Simulation summary

Ca2LaNiSr (space group P4/mmm, no. 123) by vdW-DF → formation energy from the elements -0.11 eV per atom
AlPS2SeTe (space group P1, no. 1), m/n superlattice, m = 2, n = 2 by PET-OMAD-S (machine-learned potential) → formation energy from the elements -0.36 eV per atom
La2NPtZn (space group P4/mmm, no. 123) by DFT-PBEsol → formation energy from the elements -0.80 eV per atom
TiNbMo3 (space group R3m) by rev-vdW-DF2 (remark: doubtful: it includes the strain energy of another functional's geometry) → formation energy from the elements -0.15 eV per atom